r²SCAN+rVV10 predicts that the reaction O-Ti(NMe2)3* + H2O → O-Ti(NMe2)2(OH)* + HNMe2 (co-reactant's ligand exchange; following O-H* + Ti(NMe2)4 → O-Ti(NMe2)3* + HNMe2; the grafted Ti is bonded to two O of the surface) on hydroxylated monoclinic ZrO2(-111), with 4.5 bridging OH per nm² (1.33 nm² cell) (remark: charges from the smooth valence density) has an AIM charge of the reacting Ti atom in the transition structure of 2.17 e, an AIM charge of the reacting N atom in the transition structure of -1.26 e, an AIM charge of the reacting O atom in the transition structure of -1.28 e and an AIM charge of the reacting H atom in the transition structure of 0.56 e.